[PBE0-D3(BJ)//ωB97X-D3(BJ)] gaseous ZnMe(Me-amd), name: (N,N'-dimethylacetamidinato)(methyl)zinc (remark: not checked against measurements): vertical ionization energy = 7.39 eV, adiabatic ionization energy = 7.19 eV
[B2GP-PLYP-D3(BJ)//ωB97X-D3(BJ)] gaseous TaO, name: tantalum monoxide (remark: not checked against measurements): vertical ionization energy = 7.88 eV, adiabatic ionization energy = 7.89 eV